Simulation summary

Q: What does HISS give for Pt substituting for Fe in Be12Fe (I4/mmm) (1 in 4)?
A: The density of states N(E) averaged over approximately E$_F$ ± 0.4 eV is 0.112 states/eV per atom.